compound; space group; case; method; remark; defect formation energy [eV]
MgZr3; P4/mmm, No. 123; V_Zr[0] (next to 12 Zr), 36-atom supercell, Mg-rich conditions; DFT (r2SCAN); -; 2.9
CaFe2SiP; I4mm, No. 107; Si_Fe[0], 25-atom supercell, referenced to the pure elements; DFT (LDA); doubtful: it includes the strain energy of another functional's geometry; 1.7
La3Te2S; P-3m1; neutral S vacancy, 24-atom cell, from the pure elements; DFT (r2SCAN); -; 5.2
Ga7P4AsSb2; Cm, No. 8; V_Ga[0] (site 2 of 7), 28-atom supercell, referenced to the pure elements; optB86b-vdW; doubtful: it includes the strain energy of another functional's geometry; 3.3
MgYNiCu; F-43m, No. 216; V_Ni[0], 32-atom supercell, referenced to the pure elements; DFT (r2SCAN); -; 0.4
MnIrCoAl; F-43m; neutral Al vacancy, 32-atom cell, from the pure elements; DFT (LDA); doubtful: it includes the strain energy of another functional's geometry; 4.2
Sr2CuNi3P4; P-4m2, No. 115; Ni_P[0] (site 2 of 3), 30-atom supercell, referenced to the pure elements; BEEF-vdW; doubtful: it includes the strain energy of another functional's geometry; 1.1
ScGa3Al2N6; P-4m2; neutral O interstitial, 48-atom cell, from the pure elements; MS0; doubtful: it includes the strain energy of another functional's geometry; -0.6
PtPd9Au2; P4/mmm, No. 123; V_Pd[0] (site 3 of 4), 24-atom supercell, referenced to the pure elements; DFT (PBEsol); -; 1.2
Hf6PdIn2; P-62m, No. 189; In_Hf[0] (13-fold site), 27-atom supercell, referenced to the pure elements; vdW-DF3-opt2; doubtful: it includes the strain energy of another functional's geometry; 0.3
NbPdGe; P-62m, No. 189; H_i[0], 27-atom supercell, referenced to the pure elements; DFT (r2SCAN); -; 0.4
HfGeSi2O8; Immm, No. 71; V_Si[0], 48-atom supercell, referenced to the pure elements; hybrid DFT (HSE06); doubtful: it includes the strain energy of another functional's geometry; 14.9
Ta8W; I4/mmm; neutral H interstitial, 27-atom cell, W-rich; DFT (r2SCAN); -; -0.5
Mg4Au2In; R-3m, No. 166; Mg_i[0], 28-atom supercell, referenced to the pure elements; PET-MAD-S 1.6 (machine-learned potential); -; 0.3
CaZn11; I41/amd, No. 141; V_Zn[0] (site 1 of 3), 24-atom supercell, Ca-rich conditions; AM05; doubtful: it includes the strain energy of another functional's geometry; 0.7
Hf5TaRu6; Immm; neutral Hf-on-Ru antisite (next to 6 Hf, 6 Ru and 2 Ta), 24-atom cell, from the pure elements; DFT (PBEsol); -; 2.2
ZrSn4S2Se8; P1, No. 1; V_Se[0] (site 2 of 8), 30-atom supercell, referenced to the pure elements; rVV10; -; 0.6
Mg4AgIn5; P4/mmm, No. 123; V_Mg[0] (site 1 of 2), 40-atom supercell, referenced to the pure elements; r2SCAN+D3(BJ)-ATM; doubtful: it includes the strain energy of another functional's geometry; 0.6
LaPdAuSn2; P-1, No. 2; La_Pd[0], 30-atom supercell, referenced to the pure elements; MACE-MPA-0 (machine-learned potential); doubtful; 2.5
YWN3; Cmcm, No. 63; V_W[0], 30-atom supercell, referenced to the pure elements; hybrid DFT (HSE06); doubtful: it includes the strain energy of another functional's geometry; 12.6
RuSbP; Pmn21; neutral Ru vacancy, 24-atom cell, from the pure elements; BEEF-vdW; -; 3.0
In3Ga2As2Sb3; Imm2, No. 44; V_Ga[0] (site 1 of 2), 30-atom supercell, referenced to the pure elements; hybrid DFT (HSE06); doubtful: it includes the strain energy of another functional's geometry; 3.4
Fr4TlF5; I4, No. 79; Fr_Tl[0], 40-atom supercell, referenced to the pure elements; PET-MAD-S 1.6 (machine-learned potential); -; -1.0
CrTiHfN3; P3m1; neutral Cr vacancy, 24-atom cell, from the pure elements; LAK; "not the ground state; doubtful: it includes the strain energy of another functional's geometry"; 0.4
MnCu3Al4; P4/mmm, No. 123; V_Al[0] (14-fold site), 32-atom supercell, referenced to the pure elements; DFT (r2SCAN); -; 1.6
Cs2Cd2SPo2; C2/m; neutral S interstitial, 28-atom cell, from the pure elements; PBEsol+D3(BJ); doubtful: it includes the strain energy of another functional's geometry; 0.5
CaMgNiGe2; I-4m2, No. 119; V_Ni[0], 25-atom supercell, referenced to the pure elements; DFT (PBEsol); -; 1.0
Li4RuH6; R-3c, No. 167; V_Li[0] (6-fold site), 44-atom supercell, referenced to the pure elements; MACE-MPA-0 (machine-learned potential); -; 1.7
Sn3Se4; R-3m, No. 166; V_Se[0] (6-fold site), 28-atom supercell, Se-rich conditions; vdW-DF-C09; doubtful: it includes the strain energy of another functional's geometry; 1.3
SrMg2Y; P4/mmm; neutral Y-on-Sr antisite, 32-atom cell, from the pure elements; hybrid DFT (HSE06); doubtful: it includes the strain energy of another functional's geometry; 0.1
BaHfSe3; Cmcm, No. 63; H_i[0], 30-atom supercell, referenced to the pure elements; DFT (PBEsol); -; 0.7
Ti2Hf2MoC5; R-3m, No. 166; B_i[0], 40-atom supercell, referenced to the pure elements; optB88-vdW; doubtful: it includes the strain energy of another functional's geometry; 2.5